DFT results

At the RPBE at r2SCAN's lattice level, a N substitutional on O in HZO (HfZrO$_{4}$) (Pc) (C1-symmetry defect of charge -1 at a 4-fold coordinated oxygen site, polar orthorhombic structure with alternating (001) layers of hafnium and zirconium) shows a mean separation of the defect's nitrogen atom from 2 neighbouring hafnium atoms of 2.130 Å.